DFT results

Compound  Space group  System  Theory  Remark  Result
pristine AlN (101̄0) facet  -  surface Al atom (bonded to 3 N, and to O of the adsorbate; 0.1 Å above the adsorbate-free surface's top heavy atom) beside reacted MeOH (split into CH3O (on Al) and H (on N)), adsorbed at a surface density of 1.08 × 10¹⁴ per cm²  HSE06 ΔSCF on r²SCAN+rVV10 geometries  its lab check passed, but had no case like this; other products may be lower  core-level Al 2p3/2 binding-energy shift (relative to the substrate's own line) 0.34 eV
interstitial B at the Σ11 (113)[1-10] symmetric tilt grain boundary in L12 Al3Sc  -  segregant areal density 0.9 nm^-2  DFT (PBEsol)  not checked against measurements  segregation energy from the same sort of site in bulk Al3Sc (negative if bound) (most stable site) -1.48 eV
cubic yttrium sesquioxide  Ia3̄, cubic  Sn at the Y position, charge +1, on the Y site with 6 O at 2.28 Å, atom: O with 1 Sn at 2.12 Å and 3 Y at 2.30 to 2.38 Å, 2.1 Å from the defect  PBEsol ΔSCF on r²SCAN geometries  such values missed their lab check  core-level O 1s binding-energy shift (relative to the perfect crystal) 0.55 eV
reaction Mo((CH3)3CN)(N(CH3)2)* → Mo(N(CH3)2)* + (CH3)3CN* on Mo/N-terminated β-Mo2N(001)  -  -  optB88-vdW//rev-vdW-DF2  this method puts whole depositions too far uphill; the program warned about an electronic state  reaction energy (each species adsorbed separately) 0.94 eV
sapphire (aluminum(III) oxide)  -  Zr at the Al position, charge -1, spin 1, about C3 symmetry, nucleus: Zr with 6 O at 2.12 to 2.23 Å, part of the defect and with the most spin  PBEsol on HSE06 geometries  not checked against measurements  quadrupole coupling eQVzz/h of ⁹¹Zr -65.3 MHz
wurtzite zinc monoxide  P6₃mc, hexagonal  As at the O position  hybrid DFT (HSE06)  -  distance from the As atom to its nearest neighbour, O (charge +3) 1.82 Å; displacement of the As atom from the lattice site (charge +3) 1.31 Å; distance from the As atom to its nearest neighbour, Zn (charge +1) 2.34 Å; displacement of the As atom from the lattice site (charge +1) 0.13 Å; distance from the As atom to its nearest neighbour, Zn (charge 0) 2.29 Å; displacement of the As atom from the lattice site (charge 0) 0.10 Å
polar orthorhombic (Pca21) ZrO2 with Ga on 6.25% of the cation sites and compensating vacancies on 1.56% of the O sites  -  (001) film at -3% biaxial strain, one quasi-random Zr30Ga2O63 cell  DFT (r2SCAN)  not checked against measurements  mean static permittivity (at fixed strain) 26.5; static permittivity normal to the film (at fixed strain) 34.7; mean optical permittivity 4.99; static permittivity along the long axis a (at fixed strain) 20.3; static permittivity along b (at fixed strain) 24.5; static permittivity along the polar axis c (at fixed strain) 34.7
amorphous oxide with a metal composition of In:Ga:Zn = 10:1:1  -  O atom (bonded to 1 In and 2 Ga at 1.90 to 2.08 Å), pristine, quenched model 3  LAK on r²SCAN geometries  such values missed their lab check; a learned potential made the glass  quadrupole coupling C_Q of ¹⁷O 3.70 MHz
low-density amorphous InGaZnO₄ (5.53 g/cm³)  -  In atom (bonded to 4 O; 2.87 Å from the defect) at interstitial H (charge -1; as H on metal; nearest metals Zn at 1.7 Å, In at 1.9 Å, Zn at 2.9 Å, In at 2.9 Å and In at 3.4 Å)  DFT (r2SCAN)  such values missed their lab check, which had only other elements; a learned potential made the glass; usually not the lowest form at this charge  quadrupole coupling C_Q of ¹¹⁵In -151 MHz; field-gradient asymmetry η 0.55
gas-phase reaction Ta(NEtMe)5 → Ta(NEtMe)4 + NEtMe  -  -  a collision-limit estimate on ωB97M(2)//PBE0-D3(BJ)  not checked against measurements  log10 of an upper bound on the high-pressure rate constant in s⁻¹ (200 °C) -10.3; log10 of an upper bound on the high-pressure rate constant in s⁻¹ (300 °C) -4.7; log10 of an upper bound on the high-pressure rate constant in s⁻¹ (400 °C) -0.8
tetragonal (P42/nmc) HfO2 with Si on 6.25% of the cation sites  -  stress-free, one quasi-random Hf30Si2O64 cell  DFT (LDA)  not checked against measurements; the tetragonal cell is distorted, and is tetragonal only on average; the cell is held, and may deform if free  mean optical permittivity 5.07
m-HfO₂(1̄11) with surface hydroxyls present as bridging OH (2.3 nm⁻²) and terminal OH (2.3 nm⁻²)  -  reaction OH* + aniline → NHPh* + H2O, cell footprint 1.31 nm², gas pressure set to 10 Pa  transition-state theory on r²SCAN+rVV10  not checked against measurements; with estimated vibrations  Arrhenius activation energy of desorption of the gaseous product (250 °C) 1.08 eV; log10 of the prefactor of desorption of the gaseous product in s⁻¹ (250 °C) 16.6; log10 of the rate constant of desorption of the gaseous product in s⁻¹ (250 °C) 6.2
V_O defect in amorphous Ga-Zn oxide, Ga/Zn = 2/1  -  168-atom supercell, sample 5  DD-PBE0  a learned potential made the glass; not checked against measurements; a lower path may be missing  long-range migration barrier from the deepest site (charge +2) 1.54 eV
formation of surface-bound Al(Me-amd) and CH₃ species from adsorbed Al(Me-amd)(CH₃) on the Al/Co-terminated (110) facet of CoAl  -  Me-amd: N,N'-dimethylacetamidinate  harmonic transition-state theory on r²SCAN+rVV10//rev-vdW-DF2  the same calculation in rev-vdW-DF2 missed its lab check on barriers; the slab's lower magnetic state isn't used  log10 of the forward rate constant in s⁻¹ (200 °C) 11.8; log10 of the forward rate constant in s⁻¹ (300 °C) 12.0; log10 of the forward rate constant in s⁻¹ (400 °C) 12.2; log10 of the backward rate constant in s⁻¹ (300 °C, per site at unit coverages) 7.4
cubic elemental silicon (Si)  Fd3̄m, cubic  Cu_i at the 90° Shockley partial, Burgers vector 1/6⟨112⟩, line along ⟨110⟩, glide plane (111), core structure: glide set, with the single-period reconstruction, one defect per 15.4 Å of line  DFT (r2SCAN)  -  distance from Cu to its nearest atom (at the core, charge +1) 2.41 Å; Löwdin charge of Cu (at the core, charge +1) 0.84 e; distance of its best site from the core's centre (charge +1) 1.1 Å; excess Voronoi volume of its best site in the clean core (charge +1) 2.9 %
neutral As atom interacting with a neutral Pd atom in vacuum  -  lowest state identified, negative values mean the palladium end is negative  scalar-relativistic r²SCAN  -  dipole moment (0.3 Å apart) -1.98 D; dipole moment (0.35 Å apart) -1.14 D; dipole moment (0.4 Å apart) -0.85 D; dipole moment (0.45 Å apart) -0.30 D; dipole moment (0.5 Å apart) -1.58 D; dipole moment (0.6 Å apart) -1.82 D